- Li₈Ga (I4/mmm): hybrid DFT (HSE06) computed band gap 0.00 eV
- VCo₂ (Immm): DFT (r2SCAN) (remark: doubtful) density of states within about 0.2 eV of the Fermi level 0.842 states/eV per atom, mean Fermi velocity 3.385 10⁵ m/s, spin polarisation near the Fermi level -24.77 %, shear modulus (Hill average) 85.16 GPa, Young's modulus (Hill average) 223.6 GPa, largest spin moment on one atom 1.557 μB
- BaLaNS (Pca2₁): DFT (r2SCAN) hole mass (harmonic mean over directions) 1.855 m_e
- potassium tetrachloroplumbate(II) (C2/m), -0.8% isotropic strain within the (001) plane: DFT (r2SCAN) energy relative to the unstrained cell 0.542 meV/atom, mean in-plane stress, positive in tension -0.232 GPa